DFT results

At the HISS level, a Si vacancy near the interface of HfO2/SiO2 on Si0.75Ge0.25(001) strained to Si (1.7 Å into the Si0.75Ge0.25 from interface 1, the upper (001) face of Si0.75Ge0.25 against SiO2, at a site bonded to 1 Ge + 3 Si) (remark: one site in one model; one charge is only metastable; a nearby site is lower; a lower state of another sort isn't counted; includes a wider rearrangement of the stack; the same calculation in HSE06 missed its lab check) shows a +1/0 trap level above the Si0.75Ge0.25 valence band edge of -0.12 eV.